DFT results

At the PBEsol level, Rh2TaMg [Fm-3m] shows a softest optical mode frequency at q = 0 (negative if unstable) of 156.5 cm-1.
According to r2SCAN, Zn2CaSO6 [R-3] has a softest optical mode frequency at q = 0 (negative if unstable) of 122.1 cm-1, an average ε∞ of 3.445, a mean long-wavelength refractive index of 1.856 and a birefringence (ne − no) of -0.151.
According to r2SCAN+D3(BJ), NaLaHfO4 [P4/nmm] has a softest optical mode frequency at q = 0 (negative if unstable) of -67.26 cm-1, an average ε∞ of 3.711, a mean long-wavelength refractive index of 1.927 and a birefringence (ne − no) of -0.037.
According to MACE-MPA-0 (machine-learned potential), HfZrGe2As2 [P4mm] has a softest optical mode frequency at q = 0 (negative if unstable) of 80.63 cm-1.
According to PBEsol, SnAuPdSc [F-43m] has a softest optical mode frequency at q = 0 (negative if unstable) of 70.80 cm-1.
At the PBEsol level, Sn4SSe2Te [P4/mmm] shows a softest optical mode frequency at q = 0 (negative if unstable) of -73.51 cm-1.
At the r2SCAN level, BiNbO4 [Pbcn] (on the lattice of BiVO4) shows a softest optical mode frequency at q = 0 (negative if unstable) of -67.48 cm-1, an average ε∞ of 5.893 and a mean long-wavelength refractive index of 2.428.
According to HSE06, η-Sn4Au [Ccce] has a softest optical mode frequency at q = 0 (negative if unstable) of 33.41 cm-1.
At the PET-OMAD-S (machine-learned potential) level, LaScCu2Ga2 [P-3m1] (at 3 GPa) shows a softest optical mode frequency at q = 0 (negative if unstable) of 77.00 cm-1.
According to PET-OMat-S (machine-learned potential), AlAgSc2 [P4/mmm] (using the Sc2CuAl cell parameters) has a softest optical mode frequency at q = 0 (negative if unstable) of 136.6 cm-1.
According to PBEsol, SrPdSb [P63/mmc] has a softest optical mode frequency at q = 0 (negative if unstable) of 53.10 cm-1.
At the r2SCAN level, In2B2NSb3 [P3m1] shows a softest optical mode frequency at q = 0 (negative if unstable) of 27.30 cm-1.
According to PBEsol, B2 nickel monoaluminide [Pm-3m] (+2% uniaxial deformation along [110]) has a softest optical mode frequency at q = 0 (negative if unstable) of 283.9 cm-1.
At the PBEsol level, Ta2Ti2GeSi [P4mm] (on the lattice of Zr2Ti2GeSi) shows a softest optical mode frequency at q = 0 (negative if unstable) of 40.96 cm-1.
According to r2SCAN, Al2GaAs3 [Cmc21] has a softest optical mode frequency at q = 0 (negative if unstable) of 63.53 cm-1, a mean κ_lat (T = 300 K) of 36.63 W/(m K) and a lattice thermal conductivity (κxx + κyy + κzz)/3 at 300 K with one isotope per element of 37.08 W/(m K).
At the r2SCAN level, Sr2OTe [P4/nmm] shows a softest optical mode frequency at q = 0 (negative if unstable) of 49.29 cm-1.